{"compound": "Hg2MgSe3", "space_group": "Imm2", "method": "a fit to the RPA's screening (on r2SCAN's bands)", "range-separation parameter of the model dielectric function [Å⁻¹]": 1.14}
{"compound": "Ti3PbO7", "space_group": "P2_1/m", "method": "a fit to the RPA's screening (on r2SCAN's bands)", "range-separation parameter of the model dielectric function [Å⁻¹]": 1.38}
{"compound": "Ga7AlP8", "space_group": "F-43m", "method": "a fit to the RPA's screening (on r2SCAN's bands)", "range-separation parameter of the model dielectric function [Å⁻¹]": 1.24}
{"compound": "AlGa2N3", "space_group": "Cmc2_1", "method": "a fit to the RPA's screening (on r2SCAN's bands)", "range-separation parameter of the model dielectric function [Å⁻¹]": 1.42}
{"compound": "Cd4OF6", "space_group": "P4_2/nmc", "method": "a fit to the RPA's screening (on r2SCAN's bands)", "range-separation parameter of the model dielectric function [Å⁻¹]": 1.41}
{"compound": "SnGa4Sb2Se", "space_group": "I-42m", "method": "a fit to the RPA's screening (on r2SCAN's bands)", "range-separation parameter of the model dielectric function [Å⁻¹]": 1.15}
{"compound": "scheelite WCaO4", "method": "a fit to the RPA's screening (on r2SCAN's bands)", "range-separation parameter of the model dielectric function [Å⁻¹]": 1.43}
{"compound": "GaLi3SiO5", "space_group": "Pna2_1", "method": "a fit to the RPA's screening (on r2SCAN's bands)", "range-separation parameter of the model dielectric function [Å⁻¹]": 1.39}
{"compound": "GaInZnO4", "space_group": "R3m", "method": "a fit to the RPA's screening (on r2SCAN's bands)", "range-separation parameter of the model dielectric function [Å⁻¹]": 1.43}
{"compound": "ordered MgTe0.75S0.25", "space_group": "P-4m2", "method": "a fit to the RPA's screening (on r2SCAN's bands)", "range-separation parameter of the model dielectric function [Å⁻¹]": 1.11}
{"compound": "spinel-type BeP2N4", "method": "a fit to the RPA's screening (on r2SCAN's bands)", "range-separation parameter of the model dielectric function [Å⁻¹]": 1.58}
{"compound": "ordered CdTe0.25S0.75", "space_group": "R3m", "method": "a fit to the RPA's screening (on r2SCAN's bands)", "range-separation parameter of the model dielectric function [Å⁻¹]": 1.19}
{"compound": "Ga2Ag2TeS3", "space_group": "C2", "method": "a fit to the RPA's screening (on r2SCAN's bands)", "range-separation parameter of the model dielectric function [Å⁻¹]": 1.24}
{"compound": "chalcopyrite GaCuSe2", "method": "a fit to the RPA's screening (on r2SCAN's bands)", "range-separation parameter of the model dielectric function [Å⁻¹]": 1.23}
{"compound": "TaLu3O7", "space_group": "C222_1", "method": "a fit to the RPA's screening (on r2SCAN's bands)", "range-separation parameter of the model dielectric function [Å⁻¹]": 1.45}
{"compound": "chalcopyrite SnMgSb2", "method": "a fit to the RPA's screening (on r2SCAN's bands)", "range-separation parameter of the model dielectric function [Å⁻¹]": 1.08}
{"compound": "Li4Ge3SiO10", "space_group": "P1", "method": "a fit to the RPA's screening (on r2SCAN's bands)", "range-separation parameter of the model dielectric function [Å⁻¹]": 1.33}
{"compound": "LaSbO4", "space_group": "P2_1/c", "method": "a fit to the RPA's screening (on r2SCAN's bands)", "range-separation parameter of the model dielectric function [Å⁻¹]": 1.41}
{"compound": "lanarkite-type MoPb2O5", "method": "a fit to the RPA's screening (on r2SCAN's bands)", "range-separation parameter of the model dielectric function [Å⁻¹]": 1.27}
{"compound": "rhombohedral AlF3", "method": "a fit to the RPA's screening (on r2SCAN's bands)", "range-separation parameter of the model dielectric function [Å⁻¹]": 1.52}
{"compound": "ZnCu2SiTe3S", "space_group": "Cm", "method": "a fit to the RPA's screening (on r2SCAN's bands)", "range-separation parameter of the model dielectric function [Å⁻¹]": 1.21}
{"compound": "Sr6CdZr(BO3)6", "space_group": "R-3", "method": "a fit to the RPA's screening (on r2SCAN's bands)", "range-separation parameter of the model dielectric function [Å⁻¹]": 1.43}
{"compound": "ilmenite-type MgGeO3", "method": "a fit to the RPA's screening (on r2SCAN's bands)", "range-separation parameter of the model dielectric function [Å⁻¹]": 1.49}
{"compound": "TaGaO4", "space_group": "C2/m", "method": "a fit to the RPA's screening (on r2SCAN's bands)", "range-separation parameter of the model dielectric function [Å⁻¹]": 1.39}
{"compound": "In2Ba3O5Te", "space_group": "P4/mmm", "method": "a fit to the RPA's screening (on r2SCAN's bands)", "range-separation parameter of the model dielectric function [Å⁻¹]": 1.30}
{"compound": "ZnCd2MgSe4", "space_group": "I-4", "method": "a fit to the RPA's screening (on r2SCAN's bands)", "range-separation parameter of the model dielectric function [Å⁻¹]": 1.18}
{"compound": "BiPb2NaO6", "space_group": "R3", "method": "a fit to the RPA's screening (on r2SCAN's bands)", "range-separation parameter of the model dielectric function [Å⁻¹]": 1.28}
{"compound": "Cu2SrGeSe4", "space_group": "Ama2", "method": "a fit to the RPA's screening (on r2SCAN's bands)", "range-separation parameter of the model dielectric function [Å⁻¹]": 1.22}
{"compound": "ordered Cd0.8Zn0.2Te", "space_group": "I-4", "method": "a fit to the RPA's screening (on r2SCAN's bands)", "range-separation parameter of the model dielectric function [Å⁻¹]": 1.14}
{"compound": "Al3AgAs2Se2", "space_group": "P-4m2", "method": "a fit to the RPA's screening (on r2SCAN's bands)", "range-separation parameter of the model dielectric function [Å⁻¹]": 1.19}
{"compound": "AsI7", "space_group": "P-42_1m", "method": "a fit to the RPA's screening (on r2SCAN's bands)", "range-separation parameter of the model dielectric function [Å⁻¹]": 1.02}
{"compound": "B1 MgS", "method": "a fit to the RPA's screening (on r2SCAN's bands)", "range-separation parameter of the model dielectric function [Å⁻¹]": 1.28}